An In atom (with a share of the trapped electrons; neighbours O at 2.07 and 2.21 Å; nearest metal Ga at 2.78 Å; 3.59 Å from the defect) at interstitial H (charge -1; as a hydroxyl; nearest metals In at 2.6 Å, Ga at 2.6 Å, Ga at 3.1 Å, In at 3.3 Å and Ga at 3.4 Å) in amorphous InGaZnO4 of low density (5.53 g/cm³) was studied in r²SCAN ΔSCF (remark: not checked against measurements; a learned potential made the glass; metals trap two of the electrons, and in HSE06 such forms are almost never as stable as charge +1; without the cell's charged background, about 0.2 eV higher per unit of positive charge), where its In 3d BE shift vs. mean In BE of the defect-free film equals 0.01 eV.

Within r²SCAN on HSE06 geometries, a Si dopant on a N site in 2H-AlN (charge 0, spin 1/2, about C1 symmetry, nucleus: Al with 3 N at 1.88 to 1.89 Å and 1 Si at 2.25 Å, 2.25 Å from the atom with the most spin) is found to have an aluminum-27 nuclear quadrupole coupling eQV_zz/h of 1.67 MHz and a net unpaired spin inside the atomic Voronoi polyhedron of 0.001 electrons.

the reaction Co(EtCp)* + O* → Co* + cyclo[C(CH2CH3)(O)CHCHCHCH]* on Co(0001) was studied in rev-vdW-DF2 (remark: this method missed its lab check; a lower path, on which other bonds change too, may exist), where its activation energy relative to the separately adsorbed reactants equals 2.00 eV.

Within r²SCAN+rVV10, the reaction [C2H3O2]* + Ru(dmbd)(CO)3 → [C2H3O2]Ru(dmbd)(CO)2* + CO (Ru(dmbd)(CO)3 = tricarbonyl(2,3-dimethylbutadiene)ruthenium) at a full inhibitor layer of acetic acid (bound by AcOH → C2H3O2* + ½ H2; 7.6 per nm²) on bare Ru(0001) (1.57 nm² cell) (remark: not checked against measurements) is found to have an E(adsorbed products) − E(separated reactants) of 1.77 eV and a ΔE, separated reactants → separated products of 1.80 eV.